Calculated properties

adsorbed layer of C atoms on Si-terminated Mo5Si3(110), A = 1.01 nm²
functional: r2SCAN+rVV10//rev-vdW-DF2
remark: not checked against measurements; the surface itself rearranges
average formation energy per adsorbed species at 8.0 per square nanometre, relative to CH4 and H2 in the gas phase: 2.50 eV
average formation energy per adsorbed species at 9.9 per square nanometre, relative to CH4 and H2 in the gas phase: 2.51 eV
average formation energy per adsorbed species at 11.9 per square nanometre, relative to CH4 and H2 in the gas phase: 2.60 eV
average formation energy per adsorbed species at 12.9 per square nanometre, relative to CH4 and H2 in the gas phase: 2.65 eV

amorphous InGaZnO4 of low density (5.24 g/cm³), O atom (bonded to 2 Ga and 1 Zn at 1.88 to 2.00 Å), defect-free, quenched sample 3
functional: LAK on r2SCAN geometries
remark: such values missed their lab check; a learned potential made the glass
¹⁷O quadrupolar coupling constant C_Q: 5.08 MHz

gas-phase fragmentation of the V(CF3)Cl3⁻ anion to Cl⁻ and neutral V(CF3)Cl2
functional: ωB97M-V//ωB97X-D3(BJ)
remark: not checked against measurements
dissociation energy D_0: 3.85 eV

lanthanum disilicide (I41/amd, tetragonal), Vac_La
functional: r2SCAN + transition-state theory with r2SCAN vibrations
remark: this method missed its lab check on diffusion in compounds; a lower path may exist
log₁₀(Dd / cm² s⁻¹) of the defect itself at 300 °C, perpendicular to the c axis: -29.0

germanium, F_i–Vac_Ge complex, net spin moment: 1 μB for charge 0, 2 μB for charge -1
functional: HSE06 + one-dimensional multiphonon theory
remark: the spin is unsure; from an extrapolated curve; other routes probably dominate; such values missed their lab check badly, and real capture can be far faster
direct non-radiative multiphonon capture cross-section for electrons at room temperature, defect initially in charge state 0: 5e-19 cm²
direct non-radiative multiphonon capture cross-section for electrons at 150 K, defect initially in charge state 0: 3.4e-22 cm²
direct non-radiative multiphonon capture cross-section for electrons at 450 K, defect initially in charge state 0: 1e-17 cm²
electron capture coefficient Cn at room temperature by direct multiphonon capture, initial charge state 0: 1.3e-11 cm³/s
Ea of the electron capture cross section around 300 K, defect initially in charge state 0: 0.23 eV
hole capture cross-section σp at room temperature via direct multiphonon emission, defect charge q = -1 before capture: 6.3e-16 cm²

silicon–hydrogen bond cleavage by the HF2⁻ ion in water for silicon modeled as a Si(SiH3)(OH)2-H cluster, extra explicit waters: 3, etchant: 1 M, mechanism: associative
functional: LC-ωPBE-D3(BJ)/SMD//B3LYP-D4
remark: this method missed its lab check
largest free energy barrier at 25 °C measured from the reactants or any preceding minimum: 55.7 kJ mol⁻¹
log10 k (Eyring, per bond, k in s⁻¹, 25 °C, 1 M etchant): 3.0

gaseous Mo(EtCp)(CO)2, name: dicarbonyl(ethylcyclopentadienyl)molybdenum
functional: r2SCAN-D4//ωB97X-D3(BJ)
IP_vert: 7.05 eV

wurtzite GaN (P63mc), Re on Ga's site, in its lowest form at each charge
functional: hybrid DFT (HSE06)
remark: not checked against measurements
(+2/+1) charge transition level above the VBM at -1.5% hydrostatic volume change: 1.987 eV
(+2/+1) charge transition level above the VBM at +1.5% hydrostatic volume change: 2.036 eV
(+2/+1) charge transition level above the VBM at -2% biaxial strain in the (001) plane: 1.927 eV
(+2/+1) charge transition level above the VBM at +2% biaxial strain in the (001) plane: 1.966 eV
(+2/+1) charge transition level above the VBM at -1% strain under uniaxial stress along [100], most favorable defect orientation: 1.953 eV
(+2/+1) charge transition level above the VBM at +1% strain under uniaxial stress along [100], most favorable defect orientation: 1.982 eV

scission of the Si-N bond of Si(NH2)2F-NHSiH3 (a Si3N4 model cluster) by OH⁻ in aqueous solution, no further explicit waters, etchant at 1 mol/L, associative path
functional: r2SCAN-D4/SMD//B3LYP-D4
remark: this method missed its lab check; with so few waters the separated reactants lie too high, so the etchant seems too reactive; ωB97M-V's Si-N barriers are far below those from measured etch rates
largest free energy barrier at 25 °C measured from the reactants or any preceding minimum: 65.1 kJ mol⁻¹
log10 k (Eyring, per bond, k in s⁻¹, 25 °C, 1 M etchant): 1.4

tin-doped tetragonal-phase ZrO2 (P42/nmc), doping level 12.5% of cation sites, relaxed lattice parameters and positions (zero stress), one Zr28Sn4O64 SQS, no configurational averaging
functional: r2SCAN+rVV10
effective coordination number (ECN) of Sn: 5.5
average bond distance of Sn to its bonded neighbors: 2.055 angstrom
effective coordination number (ECN) of Zr: 6.4
average bond distance of Zr to its bonded neighbors: 2.142 angstrom
effective coordination number (ECN) of O: 3.1
average bond distance of O to its bonded neighbors: 2.132 angstrom

unmodified molybdenum (110), ordered monolayer of the alkyne C8H6 (R-C≡CH → RCC* + ½ H2, R = phenyl), coverage 4.77 molecules nm⁻², 2 per surface cell
functional: BEEF-vdW on rev-vdW-DF2 geometries
remark: not checked against measurements
ΔE_rxn per molecule (vs uncoated surface + gas, negative if favourable): -3.04 eV
φ (uncoated substrate): 4.78 eV

a-SiO2 with an OH site density of 4.1 sites/nm², reaction O-H* + HBpin → O-B(pin)* + H2 (HBpin = pinacolborane), 1.45 nm² periodic slab, gas held at 10 Pa
functional: transition-state theory on optB88-vdW//r2SCAN+rVV10
remark: not checked against measurements; one patch of a glass that a learned potential made; the slab has a lower form
log10 of the desorption rate constant of the gaseous product in s⁻¹ at 250 °C: 12.8